Q: What does rev-vdW-DF2 give for the band of the Si-O stretch of OH bonded to Si (mixed with the bend of OH bonded to Si; motion of the slab's own bonds; the higher in wavenumber of 2 such; one mode per cell) at the reacting site before the step O-H* + SiMe3(NMe2) → O-SiMe2(NMe2)* + CH4 on a-SiO2 surface at a coverage of 4.1 OH/nm² (1.5 nm² cell) (remark: one small patch, and a learned potential made the glass)?
A: The mean bond length ⟨r⟩ of the stretching bonds is 1.607 angstrom.